Computed values

According to HSE06@PBE, zinc-blende GaN (F-43m) has a computed lowest direct bandgap of 3.025 eV. When it is measured, the band gap is 3.24 eV (zincblende, 300 K, direct).

According to MACE-MPA-0 (machine-learned potential), ScLuO₃ (R3̄c, no. 167) has a Hill shear modulus of 57.45 GPa, an E_VRH of 151.1 GPa, an elastic modulus C11 of 280.0 GPa, an elastic modulus C12 of 174.7 GPa, an elastic modulus C13 of 74.40 GPa and an elastic modulus C33 of 142.8 GPa.

At the DFT-PBEsol level, CuCd₄As₃ (P6̄m2, no. 187) (at 2 GPa) shows a cell volume per atom of 20.4 Å3/atom.

According to DFT-PBE, KTlH₂O₂ (Amm2, no. 38) (at 6 GPa) has a computed lowest direct bandgap of 2.070 eV.